2H-MoSe$_{2}$, vanadium on the Mo site
functional: DD-RSH-CAM
minimum V–Se interatomic distance in charge state 0: 2.46 Å
Δr(V) from the lattice site, q = 0: 0.01 Å
minimum V–Se interatomic distance in charge state -1: 2.47 Å
Δr(V) from the lattice site, q = -1: 0.01 Å